DFT results

- amorphous In-Ga-Zn oxide (In:Ga:Zn = 3:2:1), Ga atom (with a share of the trapped electrons; neighbours O at 1.89, 1.91 and 1.94 Å; nearest metal Zn at 2.70 Å; 1.74 Å from the defect) at an O vacancy (charge 0; the missing O was bonded to 2 In, 1 Ga and 1 Zn; nearest metals Zn at 1.7 Å, Ga at 1.7 Å, In at 2.6 Å, In at 3.0 Å and In at 3.7 Å): r2SCAN (remark: a learned potential made the glass) gain of s electrons in the atom's sphere (relative to the same atom without the defect) 0.09
- clean Cu(111) vs. SiOCH modelled as methylated a-SiO$_{2}$ with 2.8 Si-CH$_{3}$/nm² and 1.4 OH/nm², initial uptake of tricarbonyl(2,3-dimethylbutadiene)ruthenium after the inhibitor acetic acid (100 Pa; a layer with a one-molecule gap in each cell wherever it stays, which leaves SiOCH with none), precursor at 10 Pa: transition-state theory on rev-vdW-DF2//r2SCAN+rVV10 (no better than guessing on published processes) (remark: this method missed its lab check on sticking probabilities; first steps on ideal surfaces, not a film's selectivity; one patch of a glass that a learned potential made; the limits are for a further step that takes 1 s or no time; the slab may have a lower form; this approach missed its lab check on selectivity; uptake on Cu(111) is rough; uptake on SiOCH may be too low) lower limit of log10 of the uptake rate on Cu(111) over that on SiOCH (250 °C) -10.8, upper limit of log10 of the uptake rate on Cu(111) over that on SiOCH (250 °C) -8.3
- the reaction C6H6* → CHCHCHCHCHCH* on Co(0001): rev-vdW-DF2 (remark: not checked against measurements) reaction energy (each species adsorbed separately) 0.56 eV
- the reaction Al(acac)Cl2* → Al(acac)Cl* + Cl* on Al/Ni-terminated NiAl(110), acac: acetylacetonate: harmonic transition-state theory on rev-vdW-DF2 (remark: this method missed its lab check on barriers) log10 of the forward rate constant in s⁻¹ (200 °C) 12.5, log10 of the forward rate constant in s⁻¹ (300 °C) 12.6, log10 of the forward rate constant in s⁻¹ (400 °C) 12.6, log10 of the backward rate constant in s⁻¹ (300 °C, per site at unit coverages) 11.1, log10 of the reaction probability per collision from the gas (300 °C) 0.0
- 3C-carborundum, Bi$_{Si}$ defect, charge +1: r2SCAN distance from Bi to C (the 4 nearest C) 2.15 Å, stretching force constant between Bi and C (the 4 nearest C) 12.9 eV/Å²
- beta-Si3N4 (P63/m), S on N's site, on the N site with 3 Si neighbours at a mean 1.73 Å, net spin 1 μB at charge 0 and 0 μB at charge -1: HISS (remark: one charge is never the lowest (negative U); such barriers missed their lab check, and real ones can be far lower) classical capture barrier from the configuration-coordinate curves (electron capture at charge 0) 0.11 eV, Marcus capture barrier (electron capture at charge 0) 0.13 eV, Marcus capture barrier (hole capture at charge -1) 1.53 eV
- TiCl$_{4}$ on an initially clean TiO$_{2}$(001) surface, anatase polymorph, coverage 0.78 per nm², intact: r2SCAN+rVV10 (remark: partly dissociated, with a bond stretched by over 18%; the real surface's reconstruction is left out; at best metastable, as a reacted form is lower in r2SCAN+rVV10; a bond of the surface opens) deformation energy of the surface 3.52 eV, deformation energy of the adsorbate 3.99 eV, interaction energy of the deformed adsorbate and surface -11.06 eV, nonlocal dispersion term of the adsorption energy -0.49 eV, zero-point energy change on adsorption 0.04 eV, highest harmonic wavenumber of the adsorbate 559 cm-1
- dissociative electron attachment to gas-phase N$_{2}$O yielding NO⁻ + N, parent molecule: nitrous oxide: B2GP-PLYP-D3(BJ)//ωB97X-D3(BJ) (remark: not checked against measurements) thermochemical threshold energy at 0 K 4.89 eV
- amorphous InGaZnO4 (cooled at 3 K/ps), Zn atom (bonded to 4 O; 2.41 Å from the defect) at interstitial H (charge +1; as a hydroxyl; nearest metals Zn at 2.4 Å, In at 2.6 Å, In at 2.7 Å, Zn at 2.9 Å and Zn at 3.0 Å): HSE06 on r2SCAN geometries (remark: such values missed their lab check; a learned potential made the glass) quadrupole coupling C_Q of ⁶⁷Zn 14.9 MHz
- gas-phase dissociative electron attachment e⁻ + HfCp2H2 → HfCpH2 + Cp⁻: PBE0-D3(BJ)//ωB97X-D3(BJ) (remark: not checked against measurements) thermochemical threshold energy at 0 K 3.08 eV
- inward O diffusion step at the Al$_{3}$Sc(111) surface terminated by Al and Sc, the most weakly bound atom of an adsorbed layer of 10.3 O atoms/nm² (9 per cell), with the others left on the surface, from its most stable site up to 2.15 Å deep to that 2.15 to 4.3 Å deep: rev-vdW-DF2 + harmonic transition-state theory (remark: not checked against measurements; the layer reconstructs the surface, and other reconstructions may be lower) log10 of the rate constant in s⁻¹ (200 °C) -6.4, log10 of the rate constant in s⁻¹ (300 °C) -3.0, log10 of the rate constant in s⁻¹ (400 °C) -0.5
- a-Al$_{2}$O$_{3}$ (7.2 OH/nm²), surface Al atom (bonded to 5 O; 1.9 Å below the adsorbate-free surface's top heavy atom) beside intact adsorbed CF2, coverage 0.90 per nm²: HSE06 ΔSCF on r2SCAN+rVV10 geometries (remark: its lab check passed, but had no case like this; one small patch, and a learned potential made the glass; the surface is metastable, as it has a lower form; at best metastable, as a reacted form is lower; a bond of the surface opens) core-level Al 2p3/2 binding-energy shift (relative to the substrate's own line) 0.51 eV
- h-boron nitride, H$_{i}$-C$_{N}$, at the measured lattice, charge 0, C3v symmetry, local vibrational mode: the only one, mainly a stretch of C-H: r2SCAN anharmonic fundamental wavenumber (along this mode alone) 2844 cm-1, anharmonic first-overtone wavenumber 5568 cm-1, anharmonic fundamental wavenumber (with D in place of H) 2100 cm-1, anharmonic H/D wavenumber ratio 1.354, anharmonic change of the wavenumber (from the harmonic one) -4.1 %
- gaseous SnO(OH)2⁻, doublet, anion of: dihydroxooxotin: ωB97X-D3(BJ) Hirshfeld charge on the Sn atom 0.28 e, Hirshfeld charge on the lone O on the central Sn -0.58 e, least positive Hirshfeld charge on one hydroxo ligand -0.35 e, most positive Hirshfeld charge on one hydroxo ligand -0.34 e, Hirshfeld spin population on the Sn atom 0.43, Hirshfeld spin population on the lone O on the central Sn 0.44
- Be-substituted polar orthorhombic ZrO$_{2}$ with Be on 3.12% of cation sites and 1.56% of the O sites vacant to compensate it, (001) film at +2% biaxial strain, one quasi-random Zr31BeO63 cell, single domain, axis 1 the long one and 3 along the polarization as counted from fluorite: PBEsol (remark: not checked against measurements) piezoelectric constant d33,f of a clamped film (along its normal) -9.10 pm/V
- reactant complex of the gas-phase ligand exchange Ir(C2H4)2Cp + AlCl3 → Ir(C2H4)2Cl + AlCpCl2, singlet: ωB97X-D3(BJ) entropy at 298 K and 1 bar relative to the separated reactants -194.2 J/(mol K), Ir-Al distance (additional bond between the two reactants) 2.57 Å, Ir-Al Mayer bond order (additional bond between the two reactants) 0.52, C-Al distance (shorter additional bond between the two reactants) 2.70 Å, C-Al Mayer bond order (shorter additional bond between the two reactants) 0.16, C-Al distance (longer additional bond between the two reactants) 2.78 Å
- sodium–lead neutral-atom pair in isolation, lowest electronic state found, relative to the separate atoms: scalar-relativistic r2SCAN (remark: not checked against measurements; lacks spin-orbit coupling, which matters here) interaction energy (0.9 Å apart) 186.8 eV, interaction energy (1 Å apart) 120.8 eV, interaction energy (1.1 Å apart) 77.76 eV, interaction energy (1.2 Å apart) 50.69 eV, interaction energy (1.3 Å apart) 33.57 eV, interaction energy (1.4 Å apart) 22.57 eV
- wurtzite AlN alloyed with Gd at 16.7% of the cation sites, (0001) film at +1% biaxial strain, one quasi-random Al40Gd8N48 cell: LDA (remark: not checked against measurements) static permittivity perpendicular to c (at fixed strain) 9.88, static permittivity along c (at fixed strain) 12.21
- ZnCl$_{2}$ adsorbed on the Ru(0001) surface: RPBE//rev-vdW-DF2 (remark: the same calculation in rev-vdW-DF2 missed its lab check; some starts fell apart, so it may be short-lived) adsorption energy (negative if bound) -0.80 eV, formation energy (against Zn(s), HCl(g) and H2(g)) -1.86 eV
- NbF$_{4}$* on Si-terminated NbSi$_{2}$(10-12): rev-vdW-DF2 (remark: this method missed its lab check on binding energies; some starts fell apart, so it may be short-lived) harmonic free energy of adsorption at 10 Pa (200 °C) -0.80 eV, harmonic free energy of adsorption at 10 Pa (300 °C) -0.53 eV, harmonic free energy of adsorption at 10 Pa (400 °C) -0.26 eV
- Si-O bond scission in Si(OH)$_{3}$-OSn(OH)$_{3}$ (Sn silicate cluster model) by aqueous F⁻, 3 further explicit waters, etchant at 1 mol/L, associative path: r2SCAN-D4/SMD//B3LYP-D4 (remark: this method missed its lab check; the metal has fewer neighbors than in many solids, so may react far more easily than its film; the metal may hold too few waters; forms with a further bridge, which can be much lower, were left out) Gibbs energy barrier at 25 °C (largest rise from the reactants or any minimum reached first) 52.8 kJ/mol, log10 of the Eyring rate per bond in s⁻¹ (25 °C, 1 mol/L of etchant) 3.5
- shorted MIM capacitor with Mo(110) electrodes and a tetragonal (P42/nmc) ZrO$_{2}$(100) dielectric, 8 cation planes thick, clamped to the polar phase's lattice, pseudocubic indices, fourfold axis in the plane along the polar phase's long axis, bcc Mo strained to fit the film, abrupt single-domain model: PBEsol with a finer k-mesh on r2SCAN+rVV10 geometries (remark: the same calculation in HSE06 missed its lab check) electron barrier (mean of both interfaces) 0.69 eV, hole barrier (mean of both interfaces) 3.35 eV
- V_O filled by two H in amorphous In-Ga-O, In:Ga = 1:2, 8 sampled sites that can trap electrons, Fermi level at the conduction band minimum: HSE06 (remark: a learned potential made the glass; not checked against measurements) share of sites whose stable charge is +2 88 %, share of sites whose stable charge is 0 12 %
- non-crystalline In-Zn oxide of metal composition In:Zn = 1:2, O atom (bonded to 1 In and 3 Zn at 1.96 to 2.15 Å), defect-free, quenched sample 1: r2SCAN with semicore states (remark: such values missed their lab check; a learned potential made the glass) quadrupole coupling C_Q of ¹⁷O -1.33 MHz